Simulation summary

We ran r2SCAN meta-GGA on Hf3CO2 (Immm) (on the lattice of Hf3CN2) and found that its DOS within ~0.2 eV of E_F is 0.312 states/eV per atom.
When the Ir-Ag-Cu compound IrAgCu2 (P2/m, #10) is calculated with BLYP, the DOS within ~0.2 eV of E_F is 0.769 states/eV per atom and the average v_F is 3.541 10⁵ m/s.
We ran GGA-PBEsol on ordered Ge0.5Si2Sn0.5C2 (P3m1, #156) and found that its DOS within ~0.2 eV of E_F is 0.136 states/eV per atom.
When Ti4ZrN4 (I4/m) (-3% biaxial strain in the (001) plane) is calculated with GGA-PBEsol (remark: doubtful: the average over energy may be far from the value at the Fermi level itself, and can even change the other way), the DOS within ~0.2 eV of E_F is 0.476 states/eV per atom.
We ran HSE06 hybrid DFT on the Pd-Ga compound PdGa (Pm-3m, #221) and found that its DOS within ~0.2 eV of E_F is 0.296 states/eV per atom and its average v_F is 10.41 10⁵ m/s.
When the V-W compound VW (Pm-3m, #221) is calculated with SCAN, the DOS within ~0.2 eV of E_F is 0.788 states/eV per atom, the average v_F is 5.986 10⁵ m/s and the energy relative to the Cmmm phase is -5.97 meV/atom.
We ran r2SCAN+rVV10 on Cr3Si (Pm-3n) (-3% biaxial strain in the (111) plane, other dimensions held) and found that its DOS within ~0.2 eV of E_F is 0.592 states/eV per atom, its ΔE vs. the undeformed cell is 44.29 meV/atom and its avg. in-plane stress (+ = tension) is -22.74 GPa.
We ran vdW-DF2 on the Pt-Ag compound PtAg3 (Pm-3m, #221) (at 4 GPa) (remark: doubtful) and found that its DOS within ~0.2 eV of E_F is 0.270 states/eV per atom.